DFT results

Calculations on tetragonal lead titanate [P4mm, tetragonal] with HSE yield a calculated largest energy gap near the Fermi level of 3.216 eV and a calculated gap between the highest occupied and lowest unoccupied levels of 3.216 eV.

Calculations on the (11-20) surface plane of yttrium orthoaluminate [R-3c, rhombohedral] (10.6 Å thin film) with PBE0@PBE yield a calculated smallest direct gap of 6.412 eV.

With GGA-PBE, we obtain for the (001) surface plane of ScLuO3 [C2/m, monoclinic] (11.7 Å thin film) an E_surf of 0.9 J/m^2.

With r²SCAN, we obtain for hafnium incorporated on the yttrium sublattice in LaYAl2O6 [R32, rhombohedral] (site fraction 1/4) a total spin magnetic moment of the cell of 1 μ_B and a maximum site-projected spin moment of 0.506 μ_B.

With r²SCAN, we obtain for the (001) surface plane of Ti2WSi6 [C222, orthorhombic] (6.5 Å thin film) a work function Φ of 3.7 eV.

Calculations on the (11-20) surface of Zn2SSe [R3m] (3.9 Å film) with PBE0@PBE yield an EA of 2.6 eV.

Calculations on Cs2PbSnCl6 [P4/mmm, tetragonal] with GGA-PBE yield an a-axis length of 5.682 angstrom, a lattice parameter c of 11.35 angstrom, a mass per unit volume of 3.644 g/cc, an avg. NN distance rNN of 3.057 angstrom and an avg. distance from Cl to its 2 NNs of 2.840 angstrom.

With r²SCAN, we obtain for copper incorporated on the magnesium sublattice in ordered Mg0.5Zn0.5O [P3m1, trigonal] (site fraction 1/9) an a-axis length of 3.261 angstrom, a lattice parameter c of 5.124 angstrom, a ⟨dNN⟩ (dopant site, 4-fold coordination) of 1.981 angstrom and a volumetric strain based on volume per atom of -0.071 %.